RPBE run on 3-atom Sn cluster on the Pt(111) surface, lowest-energy isomer identified, without surface reaction (remark: the same calculation in r2SCAN+rVV10 missed its lab check) finished: binding energy per atom against isolated adatoms (positive if bound) = -0.19 eV, energy to detach one atom as an isolated adatom = -0.34 eV, binding energy per atom against free atoms (positive if bound) = 4.32 eV
r2SCAN+rVV10//rev-vdW-DF2 run on atomic F adsorbed on Al-terminated D023-ZrAl3(110) (remark: the same calculation in rev-vdW-DF2 missed its lab check) finished: adsorption energy (negative if bound) = -5.68 eV, formation energy (against HF(g) and H2(g)) = -2.01 eV
r2SCAN+rVV10 run on free-standing (001) slab of monoclinic (P21/c) ZrO2 with 6 cation layers, 27 Å² surface cell, 3 H2O added to each of the top and bottom faces (remark: not checked against measurements) finished: change from the bulk in the spacing between cation layers 1 and 2 (counted from the surface, mean of both faces) = -1.5 %, change from the bulk in the spacing between cation layers 2 and 3 (counted from the surface, mean of both faces) = -1.1 %, change from the bulk in the spacing between cation layers 3 and 4 (counted from the surface, mean of both faces) = -0.6 %
PBEsol on HSE06 geometries run on Si, complex formed by substitutional Au and substitutional Sb, charge 0, spin 1, about C3v symmetry, nucleus: Au with 3 Si at 2.39 to 2.40 Å and 1 Sb at 2.62 Å, part of the defect and with the most spin (remark: transition-metal guests' couplings missed their lab check; the ground state is unsure; the orbital term is left out, and may be large) finished: isotropic ¹⁹⁷Au hyperfine coupling a = -17.8 MHz, axial ¹⁹⁷Au hyperfine coupling b (A∥ = a + 2b) = -8.79 MHz
HSE06 run on wurtzite AlN (space group P63mc), Co on Al's site, charge 0, spin 2, about Cs symmetry, nucleus: Al with 4 N at 1.88 to 1.90 Å, 3.13 Å from the atom with the most spin, mean of 2 alike (remark: the isotropic part lacks core polarization) finished: isotropic ²⁷Al hyperfine coupling a = 1.06 MHz, axial ²⁷Al hyperfine coupling b (A∥ = a + 2b) = 0.62 MHz
LDA run on NbOI2-structured monolayer TiOI2, initialized with a polar distortion and relaxed (remark: not checked against measurements; rough, as the gap is nearly or fully closed) finished: thickness between its outer atomic planes = 3.97 Å, metal dimerization (long minus short metal-metal distance across the halogen bridges) = 0.000 Å
r2SCAN on r2SCAN+rVV10 geometries run on amorphous-phase TiSi2O6, one HCl molecule, deepest energy well in a single cell, centered 3.12 Å from the closest atom of the undisturbed matrix, with a closest contact of 2.18 Å between H and O (remark: not checked against measurements; a learned potential made the glass; bonds of the glass change; for the intact gas, which may also react with the glass; counted from a lower form of the glass) finished: solution energy (from the free gas, negative if bound) = -0.16 eV
HSE06 run on wurtzite GaN (space group P63mc), Cd on Ga's site next to S on N's site, in its lowest form at each charge (remark: not checked against measurements) finished: change in formation energy at a hydrostatic volume change of -1.5% (charge 0) = 376 meV, change in formation energy at a hydrostatic volume change of +1.5% (charge 0) = -366 meV, change in formation energy at -2% biaxial strain in the (001) plane (charge 0) = 725 meV, change in formation energy at +2% biaxial strain in the (001) plane (charge 0) = -721 meV, change in formation energy at -1% strain under uniaxial stress along [100] in the most favourable orientation (charge 0) = 110 meV, change in formation energy at +1% strain under uniaxial stress along [100] in the most favourable orientation (charge 0) = -147 meV
LDA run on cadmium-doped wurtzite ZnS (33.3% of cation sites), single-domain, fully relaxed Zn32Cd16S48 supercell, one special quasi-random structure (remark: not checked against measurements) finished: piezoelectric constant e33 = 0.30 C/m², piezoelectric constant e31 = -0.21 C/m², piezoelectric constant e15 = -0.14 C/m², piezoelectric constant e31,f of a clamped film = -0.32 C/m²
r2SCAN+rVV10 run on hydroxylated monoclinic HfO2(-111) with terminal and bridging OH densities of 2.3 and 2.3 nm⁻² respectively, band of the bend of OH bonded to two Hf (the higher in wavenumber of 2 such; 2 modes per cell) at the reacting site before the step O-H* + SiH3(NSi2H6) → O-SiH3* + disilazane, lateral cell size 1.3 nm² (remark: such values missed their lab check in r2SCAN+rVV10) finished: harmonic wavenumber (intensity-weighted mean) = 1084 cm-1, harmonic wavenumber with D in place of H = 786 cm-1
HSE06 run on bixbyite Y2O3, complex formed by a Si-for-Y substitution and a Zr-for-Y substitution, charge +1, spin 1/2, on the Y site with 6 O at a mean 2.28 Å and the Y site with 6 O at a mean 2.28 Å, about C1 symmetry, nucleus: O with 4 Y at 2.24 to 2.31 Å, 4.25 Å from the atom with the most spin (remark: this charge is never the stable one) finished: principal ¹⁷O hyperfine value (smallest in size) = -8.50 MHz, principal ¹⁷O hyperfine value (middle in size) = -8.87 MHz, principal ¹⁷O hyperfine value (largest in size) = -15.6 MHz, core-polarization part of the isotropic ¹⁷O hyperfine coupling = 1.42 MHz
HSE06 run on sapphire (Al2O3), complex formed by a F-for-O substitution and a Ga-for-Al substitution, charge 0, spin 1/2, about C1 symmetry, nucleus: F with 3 Al at 1.80 to 2.10 Å, part of the defect, 2.29 Å from the atom with the most spin (remark: this charge is never the stable one; in a test radical the isotropic part was over 25% off the all-electron value) finished: principal ¹⁹F hyperfine value (smallest in size) = 1231 MHz, principal ¹⁹F hyperfine value (middle in size) = 1233 MHz, principal ¹⁹F hyperfine value (largest in size) = 1546 MHz, core-polarization part of the isotropic ¹⁹F hyperfine coupling = -47.1 MHz
rev-vdW-DF2 run on SiF2 adsorbed on bare cubic TaN(100), distorted, coverage 0.65 per nm², intact (remark: the thin slab distorts; the surface is metastable, as it has a lower form; a bond of the surface opens) finished: shortest bond from adsorbate Si to surface N = 1.67 Å
r2SCAN run on tantalum silicide TaSi2 (space group P6222), interstitial Cl atom, alternative low-energy site, Cl coordinated by 5 Si and 2 Ta, 0.87 Å from the nearest ideal Si position, with host Si displaced off-lattice (remark: not checked against measurements) finished: relative energy (above r2SCAN's most stable site, which has Cl next to 6 Si and 2 Ta, host Si displaced off the lattice sites; without zero-point energy) = 0.04 eV
r2SCAN+rVV10 on r2SCAN geometries run on Ge(100)-(2×1), with one SH and one H on each dimer, and every SH on the same side of the row, recoil ejection of H from the surface, kick along the outward normal to the H atom, which has 1 H-S bond to the surface and is outermost, 1.28 nm² cell at 0 K (remark: the same calculation in r2SCAN missed its lab check on differences between elements' cohesive energies) finished: frozen-atom removal energy (to take neutral H far away with every atom frozen) = 3.71 eV
r2SCAN run on Ga_Zn-doped cubic ZnS (F-43m) at 3.12% Zn-site occupancy (8.0×10^20 cm^-3), periodic neutral impurities, r2SCAN lattice of the undoped host, spin-orbit coupling neglected (remark: not checked against measurements; its carriers are neither clearly free nor bound) finished: band velocity relative to the undoped band's (corrected for the array's band folding, conduction band, at the level that one electron per dopant would reach) = 0.94, spectral weight kept by the unfolded band (conduction band, at the level that one electron per dopant would reach) = 82 %, share of the band on Ga (conduction band, at the level that one electron per dopant would reach) = 2.2 %, share of the band on the replaced atom before doping (conduction band, at the level that one electron per dopant would reach) = 1.4 %
rev-vdW-DF2 on r2SCAN+rVV10 geometries run on amorphous Ta3N5, reaction Ta-N + NH3 → Ta-NH2 + H-N of one molecule with one Ta-N bond, at one 1.97 Å bond picked for a low transition state, with the attacked Ta bonded to 5 N, and the leaving N to 3 Ta at angles of 100° and 135° to the bond (remark: barely checked against measurements; a learned potential made the glass; other bonds change too; probably about 0.2 eV too low, to judge by coupled cluster on molecules; the search is unsure in glasses with a metal; the attacked bond doesn't fully break) finished: transition-state energy (relative to the free gas and the empty glass) = 0.54 eV
r2SCAN run on O-doped BP (F-43m, 6.25% of P sites substituted, 2.7×10²¹ cm⁻³), periodic dopant array, charge state q = 0, cell fixed to the undoped r2SCAN lattice, local symmetry 3m, no SOC (remark: not checked against measurements) finished: share of the conduction band edge on O = 4.0 %, spin splitting of the conduction band edge (minority minus majority) = -0.384 eV
PBE0-D3(BJ)/SMD//B3LYP-D4 with no outer waters and a literature proton hydration energy run on the aqueous equilibrium [MoO2(C3H3O4)2(H2O)] ⇌ [MoO2(C3H2O4)(C3H3O4)(H2O)]⁻ + H⁺, ligand, in any protonation state: malonate (remark: the same calculation in ωB97M-V/SMD missed its lab check; the method's mean absolute error on like measurements is 4.1 log units) finished: pKa at 25 °C = -3.1
r2SCAN run on zircon-type HfSiO4, complex formed by a B-for-Si substitution and an O vacancy, charge state +1 finished: Bader charge of O (one atom 3.3 Å from the defect's centre) = -1.49 e, Bader charge of Hf (one atom 3.4 Å from the defect's centre) = 2.73 e, Bader charge of Hf (one atom 3.8 Å from the defect's centre) = 2.73 e, Bader charge of O (mean over 4 atoms 3.9 Å from the defect's centre) = -1.48 e, Bader charge of O (one atom 4.0 Å from the defect's centre) = -1.48 e, Bader charge of Si (one atom 4.9 Å from the defect's centre) = 3.18 e
PBEsol on rescaled r2SCAN geometries run on an extra H atom in amorphous Ti47N33O20, in one cell, at the highest saddle of the easiest endless path, with nearby atoms O 1.24, N 1.37, Ti 2.08, Ti 2.33 Å away, without zero-point energy (remark: not checked against measurements; for H in metallic glasses such barriers are mostly above the measured ones; a learned potential made the glass) finished: activation energy of permeation (per atom, from H2 gas) = 0.85 eV, activation energy of diffusion = 1.38 eV
r2SCAN+rVV10 run on 4H-SiC(000-1) with one H on each top C atom, after adsorbing 6.1 O per nm², reaction O(g) → O(surface), lateral cell area of 0.98 nm² (remark: this method missed its lab check on metals; a rebuilt layer, which a real surface needn't reach; on the hexagonally stacked one of this polytype's two terraces; this coverage is unstable against its neighbours, or a lower structure was missed) finished: mean reaction energy (from zero up to this coverage) = -5.22 eV
rev-vdW-DF2 run on CH3CHC* → CH2CHC* + H* on the Sc/Si-terminated ScSi(010) surface (lattice constants c < a < b) finished: C-H distance in the transition state (breaking bond) = 1.79 Å, magnitude of the transition state's imaginary frequency (rigid slab) = 829 cm-1, net Bader charge on the adsorbate in the transition state = -2.23 e, zero-point correction to the forward barrier = -0.15 eV
r2SCAN+rVV10 run on low-cristobalite SiO2(101) (single-silanol coverage: 4.9 nm⁻²), band of the rock of CH3 bonded to Si (mixed with the antisymmetric Si-C stretch of CH3 bonded to Si; the 2nd highest in wavenumber of 3 such; 2 modes per cell) at the reacting site before the step O-SiMe3* + ZrCl4 → O-ZrCl3* + SiMe3Cl (earlier: SiMe3(NMe2) binds at O-H and loses NMe2 as HNMe2), lateral cell size 1.6 nm² finished: share of the named motion in the band = 58 %